First-principles data

Formula; System; Functional; Remark; Result
amorphous InGaZnO4; "O atom (bonded to 1 In and 3 Zn; 2.97 Å from the defect) at an O vacancy (charge +2; the missing O was bonded to 1 In, 1 Ga and 1 Zn; nearest metals Ga at 2.1 Å, Zn at 2.1 Å, In at 2.5 Å, Ga at 3.0 Å and Zn at 3.4 Å)"; DFT (r2SCAN); "not checked against measurements; a learned potential made the glass; without the cell's charged background, about 0.2 eV higher per unit of positive charge; with the core hole its sign may differ"; "initial-state O 1s binding-energy shift (relative to its element's mean in the defect-free film) 0.36 eV; initial-state O 1s binding-energy shift (relative to the same atom without the defect) 0.32 eV"
clean (0001) facet of Ru; "reaction RuO4 → RuO3* + O* at a full inhibitor layer of trimethoxy(propyl)silane (bound by Si(nPr)(OMe)3 → SiC6H15O3* + ½ H2; 1.9 per nm²), cell footprint 1.57 nm², gas pressure set to 10 Pa"; transition-state theory on rev-vdW-DF2//r2SCAN+rVV10; "not checked against measurements; a structure isn't fully relaxed; from a constrained structure, not a true saddle; its electronic state is in doubt; with estimated vibrations"; "log10 of the reverse rate constant in s⁻¹ (250 °C) 12.5; log10 of the reaction probability per collision (250 °C) 0.0"
amorphous HfO2 with 6.7 OH per nm²; inhibitor layer of isopropanol (bound by iPrOH + OH* → C3H7O* + H2O), 1.19 nm² cell, 0.8 molecules per nm²; r2SCAN+rVV10; one patch of a glass that a learned potential made; "fraction of the surface covered by the molecules' van der Waals spheres 0.19; diameter of the widest opening 9.5 Å; mean height of the molecules' top atoms above the surface 2.8 Å"
surface reaction CHOH_ads → CH_ads + OH_ads at the Al-terminated (001) surface of θ-CuAl2; -; optB88-vdW//rev-vdW-DF2; not checked against measurements; reaction energy (each species adsorbed separately) -1.73 eV
Hf0.5Zr0.5O2 (polar orthorhombic Pca2₁) doped with Gd on 6.25% of the cation sublattice and charge-balanced by vacancies on 1.56% of O sites; (111) layer under equibiaxial strain of +2%, one Hf15Zr15Gd2O63 special quasi-random cell, domain-wall-free polarization reversal through the tetragonal phase; DFT (r2SCAN); "not checked against measurements; the tetragonal structure is distorted"; "switching barrier 30.7 meV per formula unit; energy of the reversed state relative to the start, with the dopants left in place 14.2 meV per formula unit; spontaneous polarization (half the charge switched along c) 40.7 μC/cm²"
amorphous SiO2 with an OH coverage of 4.1 nm⁻²; "etch step (*O)SiF3 + H2O(g) → *OH + SiF3(OH)(g) (H2O breaking the last Si-O back bond; once the site has reacted with 2 HF), Si site with initial d(Si–F) = 1.57, 1.57, 1.57 Å and d(Si–O) = 1.59 Å, 1.45 nm² supercell"; transition-state theory on HSE06-D3(BJ)//r2SCAN+rVV10; "r2SCAN+rVV10 missed its lab check on barriers; one patch of a glass that a learned potential made; one site of one small amorphous model; the surface is metastable, as it has a lower form"; "log10 of the rate of crossing the barrier in s⁻¹ (from the gas at 1 Torr, per free site, 250 °C) -5.6; log10 of the rate of crossing the barrier in s⁻¹ (from the gas at 1 Torr, per free site, 600 °C) -2.8; log10 of the rate constant of crossing the barrier in s⁻¹ (from the adsorbed state, 25 °C) -12.5; log10 of the rate constant of crossing the barrier in s⁻¹ (from the adsorbed state, 250 °C) -2.1; log10 of the rate constant of crossing the barrier in s⁻¹ (from the adsorbed state, 600 °C) 3.4"
β-Si3N4(0001) with 6.0 NH2 and 6.0 NH per nm²; "band of the N-H stretch of hydrogen-bonded NH2 bonded to two Si (the lower in wavenumber of 2 such; one mode per cell) at the reacting site before the step N-MoF5* + N2H4 → N-MoF4(NHNH2)* + HF (earlier: MoF6 binds at N-H and loses F as HF; one surface proton had also moved), 1.5 nm² cell"; rev-vdW-DF2; -; mean length of the stretching bonds 1.062 Å
an isolated pair of neutral Cd and Cs atoms; lowest electronic state found, the interaction energy over the bare nuclei's repulsion; scalar-relativistic r2SCAN; not checked against measurements; "screening function (2.4 Å apart) 0.000166; screening function (2.6 Å apart) 0.000106; screening function (2.8 Å apart) 6.88e-05; screening function (3 Å apart) 4.51e-05; screening function (3.25 Å apart) 1.78e-05; screening function (3.5 Å apart) 1.32e-06"
BCl3/m-ZrO2(-111) adsorption system, fluorinated surface with 18.0 fluorine atoms/nm²; intact molecule, surface coverage 0.75 nm^-2; rev-vdW-DF2//r2SCAN+rVV10; "not checked against measurements; the surface is metastable, as it has a lower form; a bond of the surface opens"; adsorption energy (negative if bound) -0.12 eV
the transition state of the gas-phase ligand exchange SiHCl3 + SiH3N(CH3)2 → SiCl3N(CH3)2 + SiH4; singlet path; ωB97X-D3(BJ); -; "magnitude of the imaginary frequency 313 cm-1; Si-Si distance (additional bond between the two reactants) 2.78 Å; Si-Si Mayer bond order (additional bond between the two reactants) 0.19; total Hirshfeld charge on the first reactant's atoms -0.12 e"
B–O bond cleavage in adsorbed BO on Mo(321), leaving B* and O*; -; harmonic transition-state theory on RPBE//rev-vdW-DF2; -; "log10 of the forward rate constant in s⁻¹ (200 °C) 4.1; log10 of the forward rate constant in s⁻¹ (300 °C) 5.6; log10 of the forward rate constant in s⁻¹ (400 °C) 6.7; log10 of the backward rate constant in s⁻¹ (300 °C, per site at unit coverages) 6.7"
clean Si(100)-p(2×2) with buckled dimers; Ta atom (bonded to 5 N) of intact adsorbed Ta(NMe2)5, θ = 0.85 nm⁻²; r2SCAN on r2SCAN+rVV10 geometries; "partly dissociated, with a bond stretched by over 18%; at best metastable, as a reacted form is lower"; Bader charge of Ta (ground state) 2.46 e